First-principles data

We ran r2SCAN-L on Ni2Ge (P63/mmc) and found that its mean density of states in a window of roughly ±0.4 eV centred on EF is 0.576 states/eV per atom.

When GaCoFeRu (F-43m) is calculated with optPBE-vdW, the mean density of states in a window of roughly ±0.4 eV centred on EF is 0.824 states/eV per atom, the spin polarization near EF is 18.54 %, the polycrystalline shear modulus in the Voigt-Reuss-Hill approximation is 76.88 GPa, the isotropic Young's modulus in the Voigt–Reuss–Hill (VRH) scheme is 203.5 GPa, the C11 is 250.9 GPa and the C12 is 162.9 GPa.